Calculations on the fluorine-iron pair (F_i–Fe_Ga) in α-GaN (charge -1, spin 5/2, about Cs symmetry, nucleus: Ga with 4 N at 1.90 to 1.96 Å, 3.2 Å from the atom with the most spin, mean of 2 alike) with r²SCAN on HSE06 geometries (remark: the isotropic part lacks core polarization; in a test radical the isotropic part was over 25% off the all-electron value) yield a ⁶⁹Ga isotropic hyperfine coupling of 4.92 MHz and an axial hyperfine coupling constant b of ⁶⁹Ga (with A∥ = a + 2b) of 0.81 MHz.
Calculations on Mo5Si3 [I4/mcm, #140] (W5Si3-type structure, in tension along [001], other stresses relaxed) with DFT-r2SCAN (remark: past the first instability in r2SCAN) yield an ε_trans (⊥ load, ⊥ [100]) at ε_axial = +10% of -2.1 %, an ε_trans (⊥ load, ⊥ [100]) at ε_axial = +12.5% of -2.6 %, an ε_trans (⊥ load, ⊥ [100]) at ε_axial = +15% of -3.1 %, an ε_trans (⊥ load, ⊥ [100]) at ε_axial = +17.5% of -3.6 %, an ε_trans (⊥ load, ⊥ [100]) at ε_axial = +20% of -4.0 % and an ε_trans (⊥ load, ⊥ [100]) at ε_axial = +22.5% of -4.4 %.
With harmonic transition-state theory on RPBE//rev-vdW-DF2, we obtain for the elementary step RuCl4* → RuCl3* + Cl* on B-covered Ru(0001) with 23.6 preadsorbed B atoms per nm² (1.02 nm² cell) (remark: the surface itself rearranges; a bond is so stretched that an adsorbate may be little more than its pieces; an adsorbed state may be short-lived; the layer has a lower arrangement that the search missed; the barrier may be far too high, as the path may not begin at the reactant's lowest pose; the layer rearranges into a higher form than its reference, and a lower one may exist; the search may have missed a lower arrangement of the layer; may be too fast, as any rise to the separated fragments isn't counted) a log₁₀ of the forward rate constant kf (s⁻¹) at 200 °C of 9.4, a log₁₀ of the forward rate constant kf (s⁻¹) at 300 °C of 10.0 and a log₁₀ of the forward rate constant kf (s⁻¹) at 400 °C of 10.4.
Calculations on ZnO (P63mc) at a doping level of 2.6×10²¹ cm⁻³ (6.25% substitution of Zn by As) (periodic array of neutral dopants, at the undoped r2SCAN lattice, site symmetry m, no spin-orbit coupling) with HSE06 on r²SCAN geometries (remark: this method missed its lab check; the Fermi level is uncertain) yield a Fermi level position above the VBM of 4.099 eV and an increase in the optical gap ΔEg,opt of 1.824 eV.
With r²SCAN+rVV10, we obtain for a C atom (in C2H8N, which has no bond to the surface; bonded to 3 H and N; one of 2 alike) of reacted HNMe2 (turned into C2H8N (with H from the slab, with no bond to the surface)) on SiO2(10-10) (α-quartz) hydroxylated with 7.6 vicinal silanols per nm² (coverage 0.76 per nm²) (remark: other products may be lower) a length of the C–H bond of 1.09 Å, a length of the C–N bond of 1.47 Å and a height above the topmost non-hydrogen atom of the adsorbate-free surface of 2.1 Å.
With r²SCAN+rVV10, we obtain for the etch step (*Si)2(*SiF)Si• + SF4(g) → (*Si)2(*SiF)SiF + SF3(g) (the dangling bond taking F from SF4) on Si(100)-(2×1), with one F on each dimer atom (1.18 nm² cell) (remark: not checked against measurements; a structure isn't fully relaxed) a reaction energy from separated reactants to separated products of -1.63 eV and an energy required to desorb the volatile reaction product of 0.20 eV.
With TASK, we obtain for the oxygen vacancy with an added sulfur atom near the interface of orthorhombic Hf0.5Zr0.5O2(100) deposited on amorphous SiO2 (0.3 Å into the orthorhombic Hf0.5Zr0.5O2 from interface 1) (remark: one site in one model; a metastable level in HSE06; the same calculation in HSE06 missed its lab check) a trap level Et(+2/+1) referenced to EV of orthorhombic Hf0.5Zr0.5O2 of 2.37 eV and a trap level Et(+1/0) referenced to EV of orthorhombic Hf0.5Zr0.5O2 of 1.64 eV.
With HSE06 on r²SCAN+rVV10 geometries, we obtain for zinc blende Zn0.67Mg0.33O with S on 4.17% of the anion sites (stress-free, one quasi-random Zn32Mg16O46S2 cell) (remark: not checked against measurements) a valence band offset relative to the wurtzite phase (anion-aligned) of 0.03 eV and a LUMO level relative to the wurtzite phase's LUMO, aligned at the anions of -0.12 eV.